DFT results

We ran PBEsol on MnO₆ReSr₂ (Fm3̄m, no. 225) (remark: doubtful) and found that its density of states within about 0.2 eV of the Fermi level is 0.357 states/eV per atom, its spin polarisation near the Fermi level is -13.72 % and its largest spin moment on one atom is 2.858 μB.
When Ir4CuPd3 (Fmm2) is calculated with PET-OMat-S (machine-learned potential), the bulk modulus is 246 GPa.
When ordered Hg₀.₇₅Zn₀.₂₅Te (Amm2, no. 38) is calculated with LDA (remark: without LO-TO splitting), the top optical phonon is 169 cm-1.
We ran r2SCAN on Hf₂RhV₃ (R3̄m, no. 166) and found that its lattice constant a is 5.132 Å, its lattice constant c is 12.71 Å, its density is 10.52 g/cm³ and its mean distance to the nearest neighbour is 2.717 Å.